When NiCoSeS3 (P2_1) is calculated with r2SCAN, the net magnetic moment is 0.17 μB/atom.
When DyAlBr6 (P312) is calculated with r²SCAN+rVV10 (remark: 4f moments left out), the net magnetic moment is 0.00 μB/atom.
We ran r²SCAN+rVV10 on Pt3InAs5 (Pca2_1) and found that its net magnetic moment is 0.00 μB/atom.
We ran r2SCAN on Al2GeS (I-42d) and found that its net magnetic moment is 0.00 μB/atom.